First-principles data

1. Ni$_{17}$Sr$_{2}$ (space group R$\bar{3}$m): r2SCAN meta-GGA magnetisation μ$_{0M}$ 0.49 T, spin polarization at the Fermi level -69 %
2. CdZnTe2 (space group R3m): r2SCAN+rVV10 bulk modulus 46 GPa
3. Mn$_{2}$Si (space group P6$_{3}$/mmc): r2SCAN meta-GGA nearest-neighbour Mn–Si distance 2.38 Å, Mn–Mn nearest-neighbor distance 2.57 Å
4. Sn$_{2}$Pt$_{2}$Sr (space group P4/nmm): r2SCAN meta-GGA real dielectric function ε$_{1}$(633 nm) -9.9, imaginary permittivity ε″ at 633 nm 14
5. BaBi4O6Br2 (space group I4/mmm): HSE06 hybrid DFT calculated bandgap 0.14 eV
6. SnIn$_{2}$Y (space group P4/mmm): r2SCAN meta-GGA hyperbolic window width 0.00 eV, mean interband ε″ (800–2500 nm) 45
7. C$_{14}$H$_{12}$O$_{4}$ (space group P$\bar{1}$): r2SCAN+rVV10 bulk modulus 20 GPa
8. AlTe (space group C2/m): r2SCAN + spin-orbit coupling spin splitting ΔE$_{VB}$ 0.00 meV, valence-band spin-splitting constant 0.00 eV Å, SOC-induced conduction-band spin splitting 0.00 meV, spin-splitting coefficient α for conduction electrons 0.00 eV Å